Calculated properties

Within r2SCAN + T-matrix and Boltzmann transport, an Au-for-C substitution in 4H-silicon carbide [#186] (4H, hexagonal carbon site, +1 charge state, defect density 1e20 cm⁻³, electron-phonon scattering neglected, isotropic average) (remark: this method missed its lab check on dopants that give free carriers; the defect's scattering is probably a little low) is found to have a κ_lat(200 K) of 91.0 W/m-K, a κ_lat(400 K) of 69.8 W/m-K and a κ_lat(600 K) of 57.0 W/m-K.